| Formula | Symmetry | Case | experiment | Method | Remark | Result |
|---|---|---|---|---|---|---|
| Ga3PAsSb | P3m1 | - | - | PBEsol | - | heat of formation -0.22 eV atom⁻¹ |
| Li2Sc2TeSe3 | R3m | - | - | revPBE | doubtful: the cell and its end members may not have kept one structure | mixing enthalpy with respect to R3m LiScTe2 and R3m LiScSe2 15.17 meV atom⁻¹ |
| WO2F2 (tungsten difluoride dioxide) | Cmcm | - | - | rev-vdW-DF2 | - | volume 13.0 A^3/atom |
| NiP2SnSe6 | C2 | - | - | PBEsol | - | largest atomic spin magnetic moment 0.000 Bohr magnetons |
| CaSnGeO5 | C2/c | - | - | LDA | - | volume 12.3 A^3/atom |
| GeSi3C3Sn | P3m1 | - | - | PET-OMAD-S (machine-learned potential) | - | heat of formation 0.28 eV atom⁻¹ |
| AgPb | Pm-3m | - | - | rSCAN | - | calculated VBM–CBM gap 0.00 eV |
| ScInAlN3 | P2_1/m | - | - | PBEsol | doubtful: it includes the strain energy of another functional's geometry | heat of formation -1.19 eV atom⁻¹ |
| Ti3CN2 | P-3m1 | - | - | PBE | - | elastic stiffness constant C33 503.6 GPa; elastic stiffness constant C44 200.0 GPa; Poisson's ratio νH in the Hill approximation 0.209; polycrystalline longitudinal elastic wave velocity vl 10.03 km/s; aggregate shear-wave velocity VS 6.082 km/s; ΘD (elastic) 935.5 K |
| (10-10) KSnAs surface | P6_3mc | film thickness 14.2 Å | - | PET-MAD-S 1.6 (machine-learned potential) | doubtful: the cells may differ in a second way, such as a distortion that only some of them made, so their differences needn't come from the stated change | specific surface energy 0.63 J m-2 |
| (11-20) WSiC2 surface | P3m1 | film thickness 7.7 Å | - | PBE | - | work function Φ 4.55 eV |
| Li2AlInTe4 | I-4 | - | - | HSE06 | - | calculated VBM–CBM gap 2.64 eV |
| zinc-blende gallium(III) nitride | F-43m | - | band gap = 3.28 eV (zinc blende, direct) | PBE0 | - | calculated VBM–CBM gap 3.73 eV |
| Ge2Sn3Si3 | R3m | - | - | PET-OMAD-S (machine-learned potential) | - | VRH shear modulus G 29.58 GPa; Young's modulus (Voigt–Reuss–Hill average) 76.02 GPa; elastic stiffness constant C11 102.5 GPa; elastic stiffness constant C12 39.04 GPa; elastic stiffness constant C13 33.64 GPa; elastic stiffness constant C33 112.8 GPa |
| ordered InSe0.5S0.5 | - | As substituting for Se (As_Se) in a sheet, sublattice concentration 1/8 | - | WC | - | total spin magnetic moment of the cell 0.999 Bohr magnetons; largest atomic spin magnetic moment 0.393 Bohr magnetons |
| ScGaO3 | R32 | - | - | PBEsol | - | B0 201 GPa |